Calculations on RbLiSnBr3Cl3 (P1) with HSE06 yield an avg. distance from Br to its 2 NNs of 2.690 angstrom.

With GGA-PBEsol, we obtain for Cs2AgPbBr3Cl3 (Fmm2) an avg. distance from Br to its 2 NNs of 2.778 angstrom.